Simulation summary

r2SCAN+D3(BJ) predicts that the (001) surface of TiPdSi [Pnma] (7.4 Å film) has a work function φ of 4.02 eV.